First-principles data

Crystal & Symmetry & Method & Result \\
\hline
BaAl$_{2}$Te$_{4}$ & Cccm & HSE06 & calculated min. direct gap 2.41 eV; calculated E$_{g}$ (with SOC) 2.03 eV \\
ThAgSbO & P4/nmm & HSE06 & calculated min. direct gap 0.33 eV; calculated E$_{g}$ (with SOC) 0.00 eV \\
VO$_{2}$(M1) & - & HSE06 & calculated min. direct gap 1.54 eV \\
K$_{6}$MgI$_{8}$ & Fm$\bar{3}$m & HSE06 & calculated min. direct gap 4.60 eV; calculated E$_{g}$ (with SOC) 4.26 eV \\